DFT results

## BaZrO₃ (I4/mcm), Si_O defect (4-fold site), substituted fraction x = 1/24
WC results
net spin moment of the cell: 2 μB
largest spin moment on one atom: 0.555 μB

## Rb₂TiBrCl₅ (I4mm)
r²SCAN results
formation energy: -2.06 eV per atom

## TaNb₁₀ (C2/m)
PBEsol results
bulk modulus: 185 GPa

## monoclinic WP₂, Cl_P defect (6-fold site), substituted fraction x = 1/24
r²SCAN results
lattice constant a: 8.514 Å
lattice constant b: 3.220 Å
lattice constant c: 7.449 Å
mean distance from the doped site to its 6 nearest neighbours: 2.625 Å
change in volume per atom: 1.128 %

## HfTi₂C₂ (R-3m)
PBEsol results
bulk modulus: 159 GPa

## (11-20)-oriented CoPdGe₂Si₂ surface (R3m), 4.0 Å thick
r²SCAN results
density of states within about 0.2 eV of the Fermi level: 0.426 states/eV per atom

## Sn₁₂GaGe₁₇C₆ (Cm)
LAK results
density of states within about 0.4 eV of the Fermi level: 0.077 states/eV per atom

## CdI₂ (P-3m1), two-dimensional crystal, 1-layer slab
LDA results
ionization energy: 6.55 eV

## (100)-oriented CaNiCN surface (P4/nmm), 6.8 Å thick
PBEsol+DMFT results
largest lasting moment of a d shell in the paramagnet: 0.024 μB
largest instantaneous moment of a d shell: 0.811 μB

## (010)-oriented ScAu₅ surface (C2/m), 4.1 Å thick
PBEsol results
surface energy: 1.34 J/m²

## ZrTiSnS₆ (R3)
rVV10 results
elastic constant C33: 37.84 GPa
elastic constant C44: 8.77 GPa
Poisson's ratio (Hill average): 0.272

## La3RhPt2Sn3 (P31m), neutral Pt interstitial, 27-atom cell, from the pure elements
r²SCAN results
formation energy: 1.65 eV

## Ba₄SrSn₃O₁₂ (Im-3m), neutral Baᵢ defect, 40-atom supercell, elemental reference states
r²SCAN results
formation energy: -0.09 eV

## In6NP3As2 (Cm), neutral In vacancy (site 1 of 6), 36-atom cell, from the pure elements
r²SCAN results
remark: doubtful
formation energy: 2.90 eV

## (10-10)-oriented Y₃PSe₂ surface (P-3m1), 13.8 Å thick
r²SCAN results
mean distance to the nearest neighbour: 2.777 Å
distance between the film's outermost nuclei: 12.85 Å
shortest distance between two atoms: 2.714 Å

## ScIn₂Al₃N₆ (Cm), Hg_Al defect (site 2 of 3), substituted fraction x = 1/9
PET-OMat-S (machine-learned potential) results
substitution energy: 6.06 eV

## SnGe₁₂Si₃ (P3m1), neutral V_Ge defect (site 11 of 12), 64-atom supercell, elemental reference states
optB86b-vdW results
remark: doubtful: it includes the strain energy of another functional's geometry
formation energy: 1.75 eV

## (110)-oriented anti-rutile Ti₂N surface, 13.9 Å thick
HSE06 results
density of states within about 0.2 eV of the Fermi level: 0.411 states/eV per atom

## Ag₃PtAlGa (Pm)
r²SCAN results
computed band gap: 0.00 eV

## LiVO₂ (I4₁/amd), neutral Oᵢ defect, supercell of 32 atoms
HSE06 results
density of states within about 0.4 eV of the Fermi level: 0.010 states/eV per atom
net spin moment of the cell: 0.000 μB
largest spin moment on one atom: 1.570 μB

## Bi₂Se₃O₁₀ (C2/c), Au_Se defect (4-fold site), substituted fraction x = 1/6
r²SCAN+rVV10 results
computed widest gap near the Fermi level: 2.416 eV
computed gap between filled and empty levels: 0.070 eV

## SiWO₅ (C2/c), Bi_Si defect, substituted fraction x = 1/4
r²SCAN results
net spin moment of the cell: 1 μB
largest spin moment on one atom: 0.198 μB

## SnGe4Si (I-4m2), (100) surface, 8.2 Å film, hydrogen-capped
PBEsol results
electron affinity: 3.62 eV

## Au5SiSb (P4/mmm), neutral Sb vacancy, 28-atom cell, from the pure elements
r²SCAN-L results
remark: doubtful: it includes the strain energy of another functional's geometry
formation energy: -0.09 eV